r2SCAN gives IrCoGeSi (space group P2_1, monoclinic) a shortest center-to-vertex distance in the Si coordination polyhedron of 2.289 Å and a distance from silicon to the furthest atom in its first coordination sphere of 3.078 Å.
PET-OMAD-S (machine-learned potential) gives NaBiS2 (sodium bismuth disulfide) (space group R-3m, rhombohedral) (under biaxial strain of -1% in the (0001) plane) (remark: without LO-TO splitting) a highest Γ-point phonon frequency of 264 cm⁻¹.
HSE06@PBE gives ilmenite cadmium metastannate a calculated minimum direct energy gap of 2.742 eV. In the lab, it shows a band gap of 3.07 eV (ilmenite).
r2SCAN predicts that Pb3ZrTi2O9 (space group Pmm2, orthorhombic) (under biaxial strain of +1% in the (001) plane) (remark: doubtful) has a hole effective mass m_h* harmonically averaged over directions of 0.557 m_0.